DFT results

cubic Cs3AlF6 [Fm-3m], (110) surface, 13.0 Å film by PBE0@PBE -> calculated band gap 7.67 eV
AgSe [F-43m], neutral Ag vacancy, 32-atom cell, Ag-rich by DFT (r2SCAN) (remark: doubtful: it includes the strain energy of another functional's geometry) -> formation energy 0.76 eV